Calculated properties

With r²SCAN, we obtain for Au4Cu2La in P6_3/mcm, No. 193 a density of 13.56 g/cm3, a formation energy ΔE_cp relative to the most competing phases of 11 meV/atom, a cohesive energy per atom of 4.10 eV/atom and a DOS at the Fermi level of 0.39 per eV per atom.